DFT results

We ran r2SCAN meta-GGA on an O vacancy with added H near the interface of amorphous SiO2 on amorphous InGaZnO4 (2.2 Å into the amorphous InGaZnO4 from interface 1) (remark: one site in one model; one charge is only metastable; the passivant doesn't stay bonded at the defect; includes a wider rearrangement of the stack; its depth differs with its charge; the same calculation in HSE06 missed its lab check) and found that its thermodynamic transition level ε(+3/+2) relative to the valence band maximum of amorphous InGaZnO4 is 2.77 eV.